Task: estimate the transition-state theory on rev-vdW-DF2//r2SCAN+rVV10 (no better than guessing on published processes) result for the initial uptake of bis(2,4-dimethylpentadienyl)ruthenium after the inhibitor acetic acid (100 Pa; a layer with a one-molecule gap in each cell wherever it stays, which leaves SiOCH with none) on bare Ru(0001) against SiOCH (modelled by methylated amorphous SiO2 with 2.8 Si-CH3 and 1.4 OH per nm²) (at 10 Pa precursor) (remark: this method missed its lab check on sticking probabilities; first steps on ideal surfaces, not a film's selectivity; one patch of a glass that a learned potential made; the slab may have a lower form; this approach missed its lab check on selectivity; uptake on Ru(0001) is rough; uptake on SiOCH may be too low).
Answer: base-10 logarithm of the uptake rate on Ru(0001) relative to SiOCH at 150 °C -12.7, base-10 logarithm of the uptake rate on Ru(0001) relative to SiOCH at 250 °C -10.7 and base-10 logarithm of the uptake rate on Ru(0001) relative to SiOCH at 350 °C -9.3